{"compound": "barium tantalum oxide (BaTa₂O₆)", "space_group": "P4/mmm, No. 123", "method": "r2SCANh", "calculated band gap [eV]": 3.50, "measured": "BaTa2O6 (orthorhombic): band gap 4.1 eV"}
{"compound": "Cd₄BeSe₃Te₂", "space_group": "Imm2, No. 44", "system": "P = 2 GPa", "method": "DD-RSH-CAM", "calculated band gap [eV]": 1.79}
{"compound": "GaNa₄I₃Cl₂", "space_group": "Cm, No. 8", "method": "HSE06", "calculated band gap [eV]": 4.15}
{"compound": "tantalum niobium nitride (TaNbN)", "space_group": "P31m, No. 157", "method": "rSCAN", "calculated band gap [eV]": 0.00}
{"compound": "NaLaIn2Cl6", "space_group": "R3", "method": "GW (G₀W₀@HSE06)", "calculated band gap [eV]": 6.02}
{"compound": "Zn₂CdRbKSe₄", "space_group": "Cm, No. 8", "method": "TASK", "calculated band gap [eV]": 3.13}
{"compound": "ordered Si₀.₅Ge₀.₅", "space_group": "P3̄m1, No. 164", "system": "-1.5% (0001) biaxial strain", "method": "HSE06", "calculated band gap [eV]": 0.67, "measured": "Si0.5Ge0.5 (alloy, amorphous): optical gap 1.45 eV (film, hydrogenated a-Si,Ge:H, about 50 at.% Ge, glow discharge, Tauc plot)"}
{"compound": "MgPd2In", "space_group": "Fm-3m", "method": "HISS", "calculated band gap [eV]": 0.00}
{"compound": "TiPdAl", "space_group": "P63/mmc", "method": "OFR2", "calculated band gap [eV]": 0.00}
{"compound": "ordered MgSe₀.₄Te₀.₆", "space_group": "I4̄m2, No. 119", "system": "+0.8% [001] uniaxial strain", "method": "HSEsol", "calculated band gap [eV]": 2.89}
{"compound": "AlBP2", "space_group": "Pmn21", "system": "+2.4% uniaxial strain along [001]", "method": "TASK", "calculated band gap [eV]": 1.31}
{"compound": "Pd₃TeS₃Se₂", "space_group": "Cm, No. 8", "method": "HSE06+D3(BJ)", "calculated band gap [eV]": 0.00}
{"compound": "intermetallic Ti₂HfMo₂", "space_group": "R3̄m, No. 166", "system": "with the lattice vectors of Ti₂TaMo₂", "method": "HSE06", "calculated band gap [eV]": 0.00}
{"compound": "TlBiF6", "space_group": "R-3m", "method": "QSGW", "calculated band gap [eV]": 6.12}
{"compound": "zirconium vanadium boride (ZrV₃B₈)", "space_group": "P6/mmm, No. 191", "method": "PBEsol", "calculated band gap [eV]": 0.00}
{"compound": "YScAlN3", "space_group": "P3m1", "system": "-2% uniaxial strain along [0001]", "method": "HSE06", "calculated band gap [eV]": 1.19}
{"compound": "CdZnGe2Bi4", "space_group": "I-4", "system": "-4.5% biaxial strain in the (001) plane, other dimensions held", "method": "r²SCAN", "calculated band gap [eV]": 0.00}
{"compound": "LuZr4", "space_group": "I4/m", "method": "HSEsol", "calculated band gap [eV]": 0.00}
{"compound": "Sb₃AlN₃P", "space_group": "P3m1, No. 156", "method": "r2SCAN+rVV10", "calculated band gap [eV]": 0.00}
{"compound": "AsF4", "space_group": "P1", "system": "at 6 GPa", "method": "r2SCAN+D3(BJ)", "calculated band gap [eV]": 5.46}
{"compound": "Zr2AgAuZn2", "space_group": "P-6m2", "method": "HSE06", "calculated band gap [eV]": 0.00}
{"compound": "beryllium copper chloride (BeCu₂Cl₄)", "space_group": "I4̄2m, No. 121", "method": "DSH", "calculated band gap [eV]": 6.22}
{"compound": "iridium nitride (IrN₂)", "space_group": "P2₁/c, No. 14", "system": "+2.4% [010] uniaxial strain", "method": "GLLB-SC", "calculated band gap [eV]": 0.72}
{"compound": "intermetallic TaNbCu₃In₃", "space_group": "P4mm, No. 99", "method": "r2SCAN+SOC", "calculated band gap [eV]": 0.00}